Calculated properties

[rev-vdW-DF2] cadmium magnesium selenide (CdMgSe2) in Pmmn, No. 59, in the PbMgSe2 lattice (remark: doubtful): strong-absorption onset (α = 10 μm⁻¹) = 1.640 eV, extinction coefficient at 589 nm = 1.363
[DFT-PBEsol] ZnPb5S3Te3 in P3m1, No. 156: strong-absorption onset (α = 10 μm⁻¹) = 1.152 eV, power reflection coefficient at 589 nm = 60.52 %, refractive index n (λ = 589 nm) = 5.979, extinction coefficient at 589 nm = 3.446, refractive index n (λ = 193 nm) = 1.201, extinction coefficient at 193 nm = 1.830
[DFT-r2SCAN] barium ruthenium oxide (BaRuO4) in I41/amd, No. 141: strong-absorption onset (α = 10 μm⁻¹) = 3.347 eV, power reflection coefficient at 589 nm = 13.29 %, refractive index n (λ = 589 nm) = 2.147, extinction coefficient at 589 nm = 0.037, refractive index n (λ = 193 nm) = 1.642, extinction coefficient at 193 nm = 1.045
[DD-r²SCANH] strontium tin chloride (Sr2SnCl8) in C2/m, No. 12: strong-absorption onset (α = 10 μm⁻¹) = 6.419 eV, power reflection coefficient at 589 nm = 6.724 %, refractive index n (λ = 589 nm) = 1.700, extinction coefficient at 589 nm = 0.000, refractive index n (λ = 193 nm) = 1.942, extinction coefficient at 193 nm = 0.151
[DFT-r2SCAN] AuBSe2 in I-42d, No. 122: strong-absorption onset (α = 10 μm⁻¹) = 2.069 eV, power reflection coefficient at 589 nm = 40.30 %, refractive index n (λ = 589 nm) = 4.401, extinction coefficient at 589 nm = 0.563, refractive index n (λ = 193 nm) = 2.290, extinction coefficient at 193 nm = 1.675
[evGW0@r²SCAN] sodium cadmium fluoride (NaCdF3) in Pm-3m, No. 221: strong-absorption onset (α = 10 μm⁻¹) = 8.565 eV, power reflection coefficient at 589 nm = 2.035 %, refractive index n (λ = 589 nm) = 1.333, extinction coefficient at 589 nm = 0.000, refractive index n (λ = 193 nm) = 1.412, extinction coefficient at 193 nm = 0.000
[TPSSh] Ba5Sb2OSe in P4/mmm, No. 123, in the Ba5Bi2OSe lattice: strong-absorption onset (α = 10 μm⁻¹) = 1.964 eV, power reflection coefficient at 589 nm = 28.75 %, refractive index n (λ = 589 nm) = 3.173, extinction coefficient at 589 nm = 0.630, refractive index n (λ = 193 nm) = 1.510, extinction coefficient at 193 nm = 1.710
[DFT-r2SCAN] WAlS4 in C2/m: strong-absorption onset (α = 10 μm⁻¹) = 1.133 eV, power reflection coefficient at 589 nm = 42.45 %, refractive index n (λ = 589 nm) = 3.340, extinction coefficient at 589 nm = 2.092, refractive index n (λ = 193 nm) = 2.419, extinction coefficient at 193 nm = 1.657
[r²SCAN+D4] GaAgSO in C2, No. 5 (remark: doubtful: a label or description may not fit the structure that was computed): strong-absorption onset (α = 10 μm⁻¹) = 2.975 eV, power reflection coefficient at 589 nm = 19.39 %, refractive index n (λ = 589 nm) = 2.561, extinction coefficient at 589 nm = 0.171, refractive index n (λ = 193 nm) = 2.173, extinction coefficient at 193 nm = 1.251
[GW (G0W0@HSE06)] Mg4SSe2Te in Ama2: strong-absorption onset (α = 10 μm⁻¹) = 5.352 eV, power reflection coefficient at 589 nm = 12.45 %, refractive index n (λ = 589 nm) = 2.090, extinction coefficient at 589 nm = 0.000, refractive index n (λ = 193 nm) = 3.274, extinction coefficient at 193 nm = 1.283
[QSGW] lanthanum fluoride (LaF3) in P63/mmc, No. 194, uniaxially strained by +1% along [0001]: strong-absorption onset (α = 10 μm⁻¹) = 13.07 eV, power reflection coefficient at 589 nm = 4.367 %, refractive index n (λ = 589 nm) = 1.528, extinction coefficient at 589 nm = 0.000, refractive index n (λ = 193 nm) = 1.579, extinction coefficient at 193 nm = 0.000; vs expt.: unstrained LaF3 (P-3c1): refractive index = 1.6 (approximate)
[DFT-r2SCAN] NaLi2MoO4 in P-42c: strong-absorption onset (α = 10 μm⁻¹) = 4.806 eV, power reflection coefficient at 589 nm = 11.03 %, refractive index n (λ = 589 nm) = 1.987, extinction coefficient at 589 nm = 0.106, refractive index n (λ = 193 nm) = 2.026, extinction coefficient at 193 nm = 0.864
[DFT-PBEsol] indium gallium aluminum nitride (InGa4AlN6) in P3, No. 143, ε = -1.5% along [0001], all other strain components zero: strong-absorption onset (α = 10 μm⁻¹) = 3.480 eV, power reflection coefficient at 589 nm = 21.64 %, refractive index n (λ = 589 nm) = 2.712, extinction coefficient at 589 nm = 0.252, refractive index n (λ = 193 nm) = 2.654, extinction coefficient at 193 nm = 1.402
[DFT-HSE06] Zn3Se2Te in I-4m2, No. 119, uniaxially strained by +1% along [100]: strong-absorption onset (α = 10 μm⁻¹) = 3.523 eV, power reflection coefficient at 589 nm = 21.14 %, refractive index n (λ = 589 nm) = 2.702, extinction coefficient at 589 nm = 0.018, refractive index n (λ = 193 nm) = 2.496, extinction coefficient at 193 nm = 2.503
[DFT-HSE06] HgPb4S3Se2 in I4/mmm, No. 139: strong-absorption onset (α = 10 μm⁻¹) = 1.703 eV, power reflection coefficient at 589 nm = 43.10 %, refractive index n (λ = 589 nm) = 4.527, extinction coefficient at 589 nm = 1.131, refractive index n (λ = 193 nm) = 1.039, extinction coefficient at 193 nm = 1.718
[DFT-r2SCAN] BiCu2SbS2Cl4 in Amm2, No. 38: strong-absorption onset (α = 10 μm⁻¹) = 1.811 eV, power reflection coefficient at 589 nm = 27.40 %, refractive index n (λ = 589 nm) = 3.036, extinction coefficient at 589 nm = 0.663, refractive index n (λ = 193 nm) = 1.572, extinction coefficient at 193 nm = 1.892
[DFT-PBEsol] Bi2O2Se in Immm, No. 71, in the Bi2O2S lattice: strong-absorption onset (α = 10 μm⁻¹) = 1.801 eV, power reflection coefficient at 589 nm = 42.20 %, refractive index n (λ = 589 nm) = 4.538, extinction coefficient at 589 nm = 0.857, refractive index n (λ = 193 nm) = 1.144, extinction coefficient at 193 nm = 2.099
[DFT-HSE06] B20 FeSi, -4.5% (110) biaxial strain, out-of-plane dimension fixed: strong-absorption onset (α = 10 μm⁻¹) = 2.308 eV, power reflection coefficient at 589 nm = 38.58 %, refractive index n (λ = 589 nm) = 4.248, extinction coefficient at 589 nm = 0.352, refractive index n (λ = 193 nm) = 2.877, extinction coefficient at 193 nm = 1.846
[DD-r²SCANH] Be2Si2PAs3 in C2, No. 5: strong-absorption onset (α = 10 μm⁻¹) = 3.482 eV, power reflection coefficient at 589 nm = 28.19 %, refractive index n (λ = 589 nm) = 3.264, extinction coefficient at 589 nm = 0.001, refractive index n (λ = 193 nm) = 2.080, extinction coefficient at 193 nm = 3.020
[DFT-PBEsol] barium calcium aluminum oxide (BaCaAl4O8) in Pm, No. 6, -1.5% (100) biaxial strain: strong-absorption onset (α = 10 μm⁻¹) = 5.401 eV, power reflection coefficient at 589 nm = 9.992 %, refractive index n (λ = 589 nm) = 1.924, extinction coefficient at 589 nm = 0.000, refractive index n (λ = 193 nm) = 2.264, extinction coefficient at 193 nm = 0.333
[TASK] Pb3MgSe2Te2 in Cmm2, No. 35: strong-absorption onset (α = 10 μm⁻¹) = 2.328 eV, power reflection coefficient at 589 nm = 36.03 %, refractive index n (λ = 589 nm) = 3.990, extinction coefficient at 589 nm = 0.226, extinction coefficient at 193 nm = 1.550
[DSH] SbGaO3 in Cm, No. 8: strong-absorption onset (α = 10 μm⁻¹) = 5.221 eV, power reflection coefficient at 589 nm = 12.02 %, refractive index n (λ = 589 nm) = 2.061, extinction coefficient at 589 nm = 0.000, refractive index n (λ = 193 nm) = 2.364, extinction coefficient at 193 nm = 0.771
[DFT-HSE06] ScB3N4 in P-43m, No. 215, P-43m-type ordering: strong-absorption onset (α = 10 μm⁻¹) = 4.944 eV, power reflection coefficient at 589 nm = 15.80 %, refractive index n (λ = 589 nm) = 2.319, extinction coefficient at 589 nm = 0.000, refractive index n (λ = 193 nm) = 3.267, extinction coefficient at 193 nm = 0.598
[r²SCAN+rVV10] BSe in Fmm2, No. 42: strong-absorption onset (α = 10 μm⁻¹) = 3.655 eV, power reflection coefficient at 589 nm = 22.18 %, refractive index n (λ = 589 nm) = 2.780, extinction coefficient at 589 nm = 0.000, refractive index n (λ = 193 nm) = 2.495, extinction coefficient at 193 nm = 2.659